| crystal | symmetry | case | theory | cell parameter a [Å] | unit-cell edge length b [Å] | lattice parameter c [Å] | average bond length at the dopant site (3 nearest neighbors) [Å] | relative change in volume per atom [%] |
|---|---|---|---|---|---|---|---|---|
| BS2 | P21/c | Si substituting for B (site 1 of 2), 1 in 16 | r2SCAN+D3(BJ) | 6.833 | 10.59 | 7.619 | 2.144 | -0.404 |